Computed values

AgCaYF6 [P3] / mBEEF / volume: 13.2 Å^3/atom
Ga2AlBP4 [I-42m, #121] / r²SCAN+SOC (remark: doubtful: it includes the strain energy of another functional's geometry) / E_f: -0.47 eV per atom
NiIn2 [Fm-3m, #225] / DFT (PBEsol) / E_f: -0.15 eV per atom
LiAg2La3O6 [C2/m, #12] / r²SCAN+D4 / E_f: -2.57 eV per atom